Computed values

Within vdW-DF-C09, rhombohedral SrCa3Pt2Pd [R3m] is found to have a formation energy from the elements of -0.76 eV atom⁻¹.
Within r2SCAN meta-GGA, a monoclinic SrZrPdTe3(010) slab [P21/m] (film 8.2 angstroms in thickness) is found to have a mean nearest-neighbour distance of 2.770 Å, a film thickness (nucleus to nucleus) of 7.905 Å and a smallest interatomic separation of 2.624 Å.